DFT results

We ran PBEsol on ZrSiC2 [R3m] (at 5 GPa) and found that its lattice constant a is 3.256 Å, its c-axis lattice parameter is 66.77 Å, its calculated density is 4.658 g/cm³, its nearest-neighbor distance averaged over all atoms is 1.962 Å, its shortest bond length from Zr to its first coordination sphere is 2.081 Å and its maximum first-shell bond length around zirconium is 2.224 Å.